Simulation summary

compound & system & functional & remark & result \\
\hline
a-InGaO (In:Ga = 1:1) & O atom (bonded to 1 In and 2 Ga; 2.58 Å from the defect) at an O vacancy holding two H (charge +2; as one H on metal and a hydroxyl; the missing O was bonded to 3 Ga; nearest metals Ga at 1.9 Å, Ga at 2.0 Å, Ga at 2.4 Å, In at 3.3 Å and Ga at 3.3 Å) & HSE06 on r²SCAN geometries & such values missed their lab check; a learned potential made the glass & quadrupole coupling C_Q of ¹⁷O 6.13 MHz \\
a-InGaZnO$_{4}$ obtained at a quenching rate of 3 K ps⁻¹ & O atom (bonded to 1 In and 3 Zn at 1.95 to 2.12 Å), defect-free, quenched sample 6 & r²SCAN & such values missed their lab check; a learned potential made the glass & quadrupole coupling C_Q of ¹⁷O 1.76 MHz; field-gradient asymmetry η 0.89 \\
rutile GeO2 (P42/mnm) with Ti on 4.17% of the Ge sites (1.5×10²¹ cm⁻³) & periodic array of neutral dopants, at the undoped r2SCAN lattice, no spin-orbit coupling & r²SCAN & not checked against measurements & mean energy of the third-lowest Ti d level in the conduction band (above the valence band edge) 5.67 eV; bottom of the third-lowest Ti d level in the conduction band (above the valence band edge) 5.19 eV; top of the third-lowest Ti d level in the conduction band (above the valence band edge) 6.29 eV; filling of the third-lowest Ti d level in the conduction band 0.0 %; share on Ti of the third-lowest Ti d level in the conduction band 35 % \\
non-crystalline In–Ga–Zn oxide with [In]:[Ga]:[Zn] = 3:2:1 & O atom (bonded to 2 In and 1 Ga; 3.62 Å from the defect) at interstitial H (charge -1; as a hydroxyl; nearest metals Ga at 2.4 Å, In at 2.7 Å, Ga at 2.8 Å, Ga at 3.0 Å and Ga at 3.0 Å) & HSE06 on r²SCAN geometries & such values missed their lab check; a learned potential made the glass; metals trap two of the electrons, and in HSE06 such forms are almost never as stable as charge +1 & quadrupole coupling C_Q of ¹⁷O 5.66 MHz \\
Ho-substituted polar orthorhombic Hf$_{0.5}$Zr$_{0.5}$O$_{2}$ with Ho on 18.8% of cation sites and 4.69% of the O sites vacant to compensate it & stress-free, one quasi-random Hf13Zr13Ho6O61 cell & HSE06 on r²SCAN+rVV10 geometries & not checked against measurements; the polar phase is strongly distorted; a more distorted form of the stress-free polar phase is lower; 4f levels left out & calculated band gap (counting any defect levels) 5.29 eV \\
a-SiO$_{2}$ terminated by OH at an areal density of 4.1 nm⁻² & band of the O-H stretch of hydrogen-bonded OH bonded to Si (the higher in wavenumber of 2 such; one mode per cell) at the reacting site after the step O-H* + O-Hf(OH)3* → (O)2Hf(OH)2* + H2O (earlier: HfCl4 binds at O-H and loses Cl as HCl, then H2O replaces the grafted group's Cl with OH, releasing HCl (three times)), 1.5 nm² cell & GGA-PBEsol & one small patch, and a learned potential made the glass; the product may have lower forms & mean length of the stretching bonds 0.999 Å \\
product complex for the gas-phase ligand-exchange reaction In(CH$_{3}$)$_{3}$ + TiCl$_{4}$ → In(CH$_{3}$)$_{2}$Cl + Ti(CH$_{3}$)Cl$_{3}$ & singlet & ωB97X-D3(BJ) & - & entropy at 298 K and 1 bar relative to the separated reactants -164.5 J/(mol K); In-Cl distance (additional bond between the two reactants) 2.58 Å; In-Cl Mayer bond order (additional bond between the two reactants) 0.41; total Hirshfeld charge on the first reactant's atoms 0.22 e \\
Se_N at a two-Si-backed N dangling-bond site near the interface of Si$_{3}$N$_{4}$ with the polar faces of GaN & 2.5 Å into the amorphous Si3N4 from interface 2, the N face, (000-1), of GaN against Si3N4 & r²SCAN & one site in one model; not checked against measurements & passivation reaction energy (negative if exothermic) exchanging atoms with trigonal Se and N2 molecules (Fermi level at mid-gap of GaN) -0.83 eV \\
a-InZnO (In:Zn = 2:1) & O atom (bonded to 4 Zn at 1.91 to 2.29 Å), defect-free, quenched sample 8 & HSE06 on r²SCAN geometries & such values missed their lab check; a learned potential made the glass & quadrupole coupling C_Q of ¹⁷O 1.83 MHz \\
transition state of the gas-phase ligand exchange Ni(acac)2 + SiCl4 → Ni(acac)Cl + SiCl3OC(CH3)(CHC(CH3)(O)) & triplet path, step 1 of 2; acac: acetylacetonate & ωB97X-D3(BJ) & - & Si-O distance (bond that the reaction forms) 2.25 Å; Si-O Mayer bond order (bond that the reaction forms) 0.29 \\
zinc blende Al0.75Sc0.25N with Ti on 8.33% of the cation sites and C on 8.33% of the anion sites & stress-free, one quasi-random Al32Sc12Ti4C4N44 cell & r²SCAN+rVV10 & - & volume per cation site 23.14 Å³ \\
the reaction SiCl4* → SiCl3* + Cl* on Ru/Si-terminated CsCl-type RuSi(110) precovered with 12.3 F per nm² & 0.97 nm² cell & harmonic transition-state theory on optB88-vdW//rev-vdW-DF2 & the same calculation in rev-vdW-DF2 missed its lab check on clean surfaces' barriers; the layer has a lower arrangement that the search missed; the surface itself rearranges; counts from the reactant's rearranged layer; the top may be too high, as its layer is in a higher form than the reactant's; may include a further rebuilding of the surface; only an estimate, as no saddle converged; DFT didn't follow the whole path & log10 of the reaction probability per collision from the gas (300 °C, if the layer doesn't block it) -32.8 \\